First-principles data

crystal	system	functional	result
the intermediate in the aqueous cleavage of the Ge-Ge bond of GeH(OH)2-GeH3 (a cluster model of germanium) by F⁻ with NH4⁺	3 further explicit waters, etchant at 1 mol/L, its parts already together, direct path with no adduct; at this point: with the bond broken and a new group on the center	B3LYP-D4/C-PCM	Ge-Ge distance (bond to the leaving group) 4.213 Å; Ge-F distance (new bond) 1.778 Å; angle between the new bond and the bond to the leaving group 147 degrees
first transition state in the aqueous cleavage of the Ge-Ge bond of Ge(GeH3)(OH)2-GeH3 (a cluster model of germanium) by F⁻	no further explicit waters, etchant at 1 mol/L, associative path; at this point: Ge-F forms	B3LYP-D4/C-PCM	Ge-Ge distance (bond to the leaving group) 2.443 Å; magnitude of the imaginary frequency 61 cm-1; Ge-F distance (forming bond) 2.709 Å; angle between the forming bond and the bond to the leaving group 80 degrees
second transition state in the aqueous cleavage of the Ge-Ge bond of GeH2(OH)-GeH3 (a cluster model of germanium) by HF2⁻ with NH4⁺	3 further explicit waters, etchant at 1 mol/L, its parts already together, direct path with no adduct; at this point: H transfer	B3LYP-D4/C-PCM	Ge-Ge distance (bond to the leaving group) 4.086 Å; magnitude of the imaginary frequency 908 cm-1
first intermediate in the aqueous cleavage of the Ge-Ge bond of Ge(GeH3)(OH)2-GeH3 (a cluster model of germanium) by F⁻	2 further explicit waters, etchant at 1 mol/L, associative path; at this point: adduct	B3LYP-D4/C-PCM	Ge-Ge distance (bond to the leaving group) 2.439 Å; Ge-F distance (new bond) 2.053 Å; angle between the new bond and the bond to the leaving group 86 degrees
second transition state in the aqueous cleavage of the Ge-Ge bond of Ge(OH)3-GeH3 (a cluster model of germanium) by acid hydrolysis with H3O⁺	3 further explicit waters, etchant at 1 mol/L, associative path; at this point: Ge-Ge breaks and 2 H transfers	B3LYP-D4/C-PCM	Ge-Ge distance (bond to the leaving group) 3.498 Å; magnitude of the imaginary frequency 76 cm-1
third transition state in the aqueous oxidation of the Ge-Ge bond of GeH2(OH)-GeH3 (a cluster model of germanium) by H2SO5	3 further explicit waters, etchant at 1 mol/L, its parts already together, multistep oxidation; at this point: 2 Ge-O bonds form, Ge-Ge breaks, O-O breaks and H transfer	B3LYP-D4/C-PCM	Ge-Ge distance (bond to the leaving group) 2.579 Å; magnitude of the imaginary frequency 501 cm-1; Ge-O distance (forming bond) 3.163 Å; angle between the forming bond and the bond to the leaving group 95 degrees